DFT results

At the B3LYP-D4/C-PCM with 12 explicit outer waters level, aqueous [Mn(C2O4)(H2O)4] (octahedral, sextet, ligand bound by 2 carboxyl O; ligand, in any protonation state: oxalate) shows an average Mn–O(carboxyl) bond length of 2.183 Å, an average manganese–water bond length of 2.228 Å, a number of H-bonds donated by the solute to the outer waters of 8 and a count of accepted hydrogen bonds from outer-sphere water of 7.